When the reaction hfac* + CH3OH* → Hhfac* + CH3O* on Ir(100) (Hhfac: hexafluoroacetylacetone (enol), hfac: hexafluoroacetylacetonate) is calculated with rev-vdW-DF2 (remark: this method missed its lab check), the activation barrier from the separately adsorbed reactants is 0.36 eV.

We ran r2SCAN+rVV10//rev-vdW-DF2 on the reaction AlH3* + NiCl2* → AlH3Cl* + NiCl* on Al-terminated NiAl(100) (remark: the same calculation in rev-vdW-DF2 missed its lab check) and found that its activation barrier from the separately adsorbed reactants is 0.64 eV.

When the reaction Ru(PhEt)* + O* → Ru* + cyclo[C(CH2CH3)CH(O)CHCHCHCH]* on Ru(10-11) (PhEt: ethylbenzene) is calculated with RPBE//rev-vdW-DF2 (remark: the saddle is only one stage's, and another may be higher; DFT didn't follow the whole path), the activation barrier from the separately adsorbed reactants is 2.90 eV.

We ran RPBE//rev-vdW-DF2 on the surface step MoCl4* + H* ⟶ MoCl3* + HCl* on Mo5Si3(110) terminated by Si (remark: a bond is so stretched that an adsorbate may be little more than its pieces; the barrier may be far too high, as the path may not begin at the reactant's lowest pose; the path may not begin at the reactant's pose; only an estimate, as no saddle converged; further bonds break past the saddle) and found that its activation barrier from the separately adsorbed reactants is 2.22 eV.

When the formation of SiH3SiH2* and HF* from Si2H6* and F* on the silicon-terminated HfSi(210) surface (indexed with b < c < a) is calculated with rev-vdW-DF2 (remark: this method missed its lab check; an adsorbate has partly split; only an estimate, as no saddle converged), the activation barrier from the separately adsorbed reactants is 1.57 eV.

When the conversion of N2H4* + I* to NH2NH* + HI* on the N termination of ε-TaN(10-11) is calculated with rev-vdW-DF2 (remark: this method missed its lab check), the activation barrier from the separately adsorbed reactants is 1.59 eV.

We ran rev-vdW-DF2 on the reaction TiCpCl3* + H* → TiCpCl2* + HCl* on N/Ti-terminated TiN(100) (remark: this method missed its lab check; an adsorbed state has a lower form, perhaps behind a barrier; only an estimate, as no saddle converged; a reactant or product has no intact minimum) and found that its activation barrier from the separately adsorbed reactants is 0.64 eV.

When the reaction Mo(CH2CHCH2)Cp(CO)2* + O* → Mo(cyclo[CCHCHCHCH])(CH2CHCH2)(CO)2* + OH* on Mo(111) is calculated with r2SCAN+rVV10//rev-vdW-DF2 (remark: the same calculation in rev-vdW-DF2 missed its lab check), the activation barrier from the separately adsorbed reactants is 0.76 eV.

We ran RPBE//rev-vdW-DF2 on the reaction Ni(iPr-dad)* + O* → Ni* + CH3CH(CH3)NCH(O)CHNCH(CH3)CH3* on Ni(111) (iPr-dad: 1,4-diisopropyl-1,4-diazabutadiene) (remark: the saddle is only one stage's, and another may be higher; DFT didn't follow the whole path) and found that its activation barrier from the separately adsorbed reactants is 1.93 eV.

When the reaction Ru(Me-amd)2* + H* → Ru(Me-amd)* + HMe-amd* on Al/Ru-terminated RuAl(110) (HMe-amd: N,N'-dimethylacetamidine, Me-amd: N,N'-dimethylacetamidinate) is calculated with r2SCAN+rVV10//rev-vdW-DF2 (remark: the same calculation in rev-vdW-DF2 missed its lab check; the saddle is only one stage's, and another may be higher; the barrier may be far too high, as the path may not begin at the reactant's lowest pose; DFT didn't follow the whole path; the slab's lower magnetic state isn't used), the activation barrier from the separately adsorbed reactants is 2.52 eV.

When WOCl4* + Si* → WOCl3* + SiCl* on Si-terminated tetragonal WSi2(112) with a Si precoverage of 14.5 per nm² (surface cell area 1.24 nm²) is calculated with RPBE//rev-vdW-DF2 (remark: the surface itself rearranges; the layer rearranges into a lower form than its reference; the search may have missed a lower arrangement of the layer; only an estimate, as no saddle converged), the activation barrier from the separately adsorbed reactants is 0.69 eV and the reverse activation barrier from the separately adsorbed products is 2.00 eV.

When adsorbed ZrBr4 reacting with adsorbed H to give adsorbed ZrBr3 plus adsorbed HBr on the ZrSi2(021) surface (axes c < a < b) terminated by Si is calculated with r2SCAN+rVV10//rev-vdW-DF2 (remark: the same calculation in rev-vdW-DF2 missed its lab check; the path's real top is probably higher; only an estimate, as no saddle converged), the activation barrier from the separately adsorbed reactants is 2.22 eV.

We ran optB88-vdW//rev-vdW-DF2 on the reaction CH3C(O)2CHC(O)O* + O* → CH3C(O)2CC(O)O* + OH* on the Rh(100) surface (remark: the same calculation in rev-vdW-DF2 missed its lab check) and found that its activation barrier from the separately adsorbed reactants is 1.74 eV.

When the reaction Ni(dmap)2* + H* → Ni(dmap)* + Hdmap* on Ni/Si-terminated NiSi(010) (axes b < a < c) (Hdmap: 1-dimethylamino-2-propanol, dmap: 1-dimethylamino-2-propoxide) is calculated with r2SCAN+rVV10//rev-vdW-DF2 (remark: the same calculation in rev-vdW-DF2 missed its lab check; the surface itself rearranges; the path's real top is probably higher; only an estimate, as no saddle converged), the activation barrier from the separately adsorbed reactants is 0.81 eV.

When the reaction Ti(N(CH3)2)2Cl2* + H* → Ti(N(CH3)2)Cl2* + HN(CH3)2* on Si/Ti-terminated C54-TiSi2(131) (axes a < b < c) is calculated with optB88-vdW//rev-vdW-DF2 (remark: the same calculation in rev-vdW-DF2 missed its lab check), the activation barrier from the separately adsorbed reactants is 1.26 eV.

We ran optB88-vdW//rev-vdW-DF2 on the reaction NH3* + I* → NH2* + HI* on Al/Cu-terminated η2-CuAl(001) (axes b < c < a) (remark: the same calculation in rev-vdW-DF2 missed its lab check; a lower minimum lies just before the saddle) and found that its activation barrier from the separately adsorbed reactants is 1.94 eV.

We ran r2SCAN+rVV10//rev-vdW-DF2 on the reaction Al(CH3CH(CH2)CH3)3Cl* + ZrCl3* → Al(CH3CH(CH2)CH3)2Cl* + Zr(CH3CH(CH2)CH3)Cl3* on Al-terminated D023-ZrAl3(110) (remark: the same calculation in rev-vdW-DF2 missed its lab check) and found that its activation barrier from the separately adsorbed reactants is 0.57 eV.

We ran rev-vdW-DF2 on the CoCl2 + SiH3 → CoCl + SiH3Cl reaction with all species adsorbed on Co/Si-terminated CoSi2(110) (remark: this method missed its lab check; further bonds break past the saddle) and found that its activation barrier from the separately adsorbed reactants is 1.06 eV.

When the reaction N2H4* + F* → NH2NH* + HF* on the Pt(111) surface is calculated with rev-vdW-DF2 (remark: this method missed its lab check; a lower minimum lies just before the saddle; the top lies below the separated reactants or products), the activation barrier from the separately adsorbed reactants is -0.50 eV.

When the reaction MoO2Cl2* + SiI3* → MoO2Cl* + SiClI3* on Mo/Si-terminated tetragonal MoSi2(110) is calculated with rev-vdW-DF2 (remark: this method missed its lab check), the activation barrier from the separately adsorbed reactants is 1.11 eV.

We ran r2SCAN+rVV10//rev-vdW-DF2 on the reaction CoCp2* + H* → Co(Cp)* + CpH* on Co(0001) (remark: the same calculation in rev-vdW-DF2 missed its lab check; its magnetic state may differ from rev-vdW-DF2's; the path may rise further; a lower path, on which other bonds change too, may exist; an H atom lies under the surface at this top, so a lower path may exist; only an estimate, as no saddle converged) and found that its activation barrier from the separately adsorbed reactants is 1.47 eV.

We ran RPBE//rev-vdW-DF2 on the reaction H2* + Cl* → HCl* + H* on Al-terminated Al3Ti(110) precovered with 11.4 Cl per nm² (surface cell area 1.4 nm²) (remark: the surface itself rearranges; an adsorbed state may be short-lived; the layer rearranges into a lower form than its reference; the layer has a lower arrangement that the search missed; the barrier may be far too high, as the path may not begin at the reactant's lowest pose; the layer rearranges into a higher form than its reference, and a lower one may exist; may include a further rebuilding of the surface; a lower path, on which other bonds change too, may exist; a lower path may have been missed) and found that its activation barrier from the separately adsorbed reactants is 2.82 eV.